First-principles data

When Nb3Co2Cu (P-3m1) (+2% [11-20] uniaxial strain, lateral dimensions fixed) is calculated with r²SCAN, the mean distance to the nearest neighbour is 2.553 Å, the shortest distance from Cu to its first shell of neighbours is 2.671 Å and the longest distance from Cu to its first shell of neighbours is 2.907 Å. We ran r²SCAN on ordered MgSn0.5Si0.5N2 (I-42m) (-4.5% [100] uniaxial strain, lateral dimensions fixed) and found that its mean distance to the nearest neighbour is 1.856 Å, its shortest distance from Sn to its first shell of neighbours is 2.057 Å and its longest distance from Sn to its first shell of neighbours is 2.057 Å. When LaY2LuO6 (P3m1) (-1.5% biaxial strain in (0001), no Poisson relaxation) is calculated with r²SCAN, the mean distance to the nearest neighbour is 2.272 Å, the shortest distance from O to its first shell of neighbours is 2.183 Å and the longest distance from O to its first shell of neighbours is 3.178 Å. When K2MgH3F (Immm) (+2% biaxial strain in (001), no Poisson relaxation) is calculated with r²SCAN, the mean distance to the nearest neighbour is 2.232 Å, the shortest distance from K to its first shell of neighbours is 2.782 Å and the longest distance from K to its first shell of neighbours is 2.901 Å. We ran HSE06 on LuAlCO (R-3m) (constrained to the ScAlCO lattice) and found that its mean distance to the nearest neighbour is 1.961 Å and its mean distance from the Lu site to its 6 nearest neighbours is 2.284 Å. We ran r²SCAN on NbMoAg2Al4 (P-4m2) (constrained to the NbMoCu2Al4 lattice) and found that its mean distance to the nearest neighbour is 2.596 Å and its mean distance from the Ag site to its 12 nearest neighbours is 2.757 Å. We ran GGA-PBEsol on RbSnH (Ama2) (constrained to the KSnH lattice) and found that its mean distance to the nearest neighbour is 2.093 Å and its mean distance from the Rb site to its 2 nearest neighbours is 2.673 Å. We ran r²SCAN on Ca4PSbBr2 (P2/m) (on the lattice of Ca4PAsBr2) and found that its mean distance to the nearest neighbour is 2.927 Å and its mean distance from the Sb site to its 6 nearest neighbours is 2.961 Å. We ran r²SCAN on Ta3Si (I4/mmm) (constrained to the Zr3Si lattice) and found that its mean distance to the nearest neighbour is 2.956 Å and its mean distance from the Ta site to its 12 nearest neighbours is 3.067 Å. When NbZr3C2N2 (Cmmm) (constrained to the HfZr3C2N2 lattice) is calculated with r²SCAN, the mean distance to the nearest neighbour is 2.302 Å and the mean distance from the Nb site to its 6 nearest neighbours is 2.290 Å. When tungsten triselenide (Im-3) (-3% biaxial strain in (001), no Poisson relaxation) is calculated with r²SCAN, the mean distance to the nearest neighbour is 2.449 Å, the shortest distance from W to its first shell of neighbours is 2.441 Å and the longest distance from W to its first shell of neighbours is 2.471 Å. When H4SnNI3 (R3) (on the lattice of H4SnNBr3) is calculated with HSE06, the mean distance to the nearest neighbour is 1.724 Å and the mean distance from the I site to its first shell of neighbours is 2.481 Å. We ran HSE06 on Ga2Sc2BN5 (Imm2) (constrained to the Ga2Al2BN5 lattice) and found that its mean distance to the nearest neighbour is 1.817 Å and its mean distance from the Sc site to its 4 nearest neighbours is 1.963 Å. When La2NiO2 (I4/mmm) (on the lattice of La2NiN2) is calculated with r²SCAN, the mean distance to the nearest neighbour is 2.105 Å and the mean distance from the O site to its first shell of neighbours is 1.882 Å. We ran r²SCAN on CsBe4P3 (P4/mmm) (+2% uniaxial strain along [100], other dimensions held) and found that its mean distance to the nearest neighbour is 2.371 Å, its shortest distance from Be to its first shell of neighbours is 2.160 Å and its longest distance from Be to its first shell of neighbours is 2.809 Å. When Co2TiSi2 (I4/mmm) (on the lattice of Co2HfSi2) is calculated with r²SCAN, the mean distance to the nearest neighbour is 2.349 Å and the mean distance from the Ti site to its 16 nearest neighbours is 2.940 Å. When AsSI (C2/m) (on the lattice of SbSI) is calculated with r²SCAN+D3(BJ), the mean distance to the nearest neighbour is 2.485 Å and the mean distance from the As site to its 3 nearest neighbours is 2.491 Å. We ran r²SCAN on CoSi (C2/m) (on the lattice of PtSi) and found that its mean distance to the nearest neighbour is 2.324 Å and its mean distance from the Co site to its 4 nearest neighbours is 2.359 Å. When Fe2Co (Fd-3m) (constrained to the Fe2Pd lattice) is calculated with GGA-PBEsol, the mean distance to the nearest neighbour is 2.487 Å and the mean distance from the Co site to its 16 nearest neighbours is 2.789 Å. When MgZn2PBr3 (Pm) (on the lattice of CdZn2PBr3) is calculated with r²SCAN, the mean distance to the nearest neighbour is 2.424 Å and the mean distance from the Mg site to its 4 nearest neighbours is 2.549 Å. When SnPtS4 (Imma) (constrained to the SnPtSe4 lattice) is calculated with r²SCAN, the mean distance to the nearest neighbour is 2.468 Å and the mean distance from the S site to its 3 nearest neighbours is 2.541 Å. When Ir2Rh (Immm) (constrained to the Ir2Ni lattice) is calculated with r²SCAN, the mean distance to the nearest neighbour is 2.615 Å and the mean distance from the Rh site to its 12 nearest neighbours is 2.648 Å. When dizinc titanate (Pbam) (constrained to the Zn2HfO4 lattice) is calculated with r²SCAN, the mean distance to the nearest neighbour is 1.960 Å and the mean distance from the Ti site to its 6 nearest neighbours is 2.044 Å. We ran GGA-PBEsol on KSiO2H (Cmcm) (constrained to the KCO2H lattice) and found that its mean distance to the nearest neighbour is 1.747 Å and its mean distance from the Si site to its 3 nearest neighbours is 1.528 Å.